Task: estimate the r²SCAN result for Sr<sub>2</sub>Sn<sub>3</sub>O<sub>8</sub> in C2/m (at 600 K).
Answer: κ<sub>lat</sub> (a axis) 3.6 W/(m K), b-direction phonon thermal conductivity k<sub>ph</sub> 4.8 W/(m K) and c-axis phonon thermal conductivity k<sub>ph</sub> 5.5 W/(m K)

Q: What does r2SCAN+rVV10 give for BaZnMnTe3 in Cmcm (at 300 K)?
A: The κ<sub>lat</sub> (a axis) is 1.3 W/(m K), the b-direction phonon thermal conductivity k<sub>ph</sub> is 0.73 W/(m K) and the c-axis phonon thermal conductivity k<sub>ph</sub> is 0.54 W/(m K).